Computed values

413 MAX phase AlN₃Ti₄, [11̄00]–[112̄0] shear strain: +3.6% by MACE-MPA-0 (machine-learned potential) -> strain energy per atom 6.327 meV per atom, shear stress component 4.964 GPa
I₆PdS₂ (space group P1̄) by SOGGA11-X -> calculated direct band gap 3.273 eV
CoFe₄Ni₃ (space group P4mm), biaxial ε∥ = +1%, (100) plane by MEAM (force field) -> volume 11.6 A^3/atom
NbS₄W (space group P6̄m2) by r2SCAN+D3(BJ) -> density of states within about 0.2 eV of the Fermi energy 0.444 states/eV per atom